Simulation summary

formula	symmetry	case	theory	remark	net magnetic moment [μB/atom]
MoRuIrO6	P-3m1	at a pressure of 6 GPa	HSE	-	0.2
Mn2Fe3Zn4	P-3m1	at a pressure of 12 GPa	rVV10	-	1.3
BaFe4O7	P63/m	[1-100] axis strained by +2.25%, remaining dimensions unchanged	GGA-PBEsol	not the ground state	1.0
YMnCuP2	I-4m2	-	WC	not the ground state	0.3
Mn3CdGe2	P6/mmm	-	GGA-PBEsol	-	1.1
MoPF6	R-3	-	r²SCAN	-	0.4
MnAuZn6	P4/mmm	alternating spin-up and spin-down (110) planes	GGA-PBEsol	-	0.0
ordered Fe3Sn0.5Si0.5	P4/mmm	alternating spin-up and spin-down (100) planes	PBEsol+SOC	-	0.2
UCu2P2	P-3m1	(10-10) plane strained biaxially by +2.25%	PBEsol+SOC	-	0.4
GdZn2SiGe	P4/nmm	-	LDA	-	1.4
Ru2Co5Ni	I4/mmm	-	GGA-PBEsol	-	0.7
MnCu2SO6	R3	-	PBEsol+SOC	doubtful	0.3
Fe4RhPd3	P4/mmm	-	HISS	-	1.9
Cu2GaFeO4	P-6m2	-	r²SCAN	-	0.6
VBr3 (vanadium(III) bromide)	C2/m	alternating spin-up and spin-down (100) planes	SOGGA11	-	0.0
MnCoSn2	P6/mmm	spins parallel	LDA	-	0.5